Calculated properties

trigonal yttrium oxyfluoride, Mg_Y defect | r2SCAN with HSE06 band edges | emission linewidth at room temperature for electron capture by the 0 charge state 0.83 eV
double perovskite Ba2MgWO6 [Fm-3m], Pr on Ba's site | r2SCAN with HSE06 band edges (remark: further charges may be stable) | PL FWHM (300 K, hole capture, initial charge 0) 0.66 eV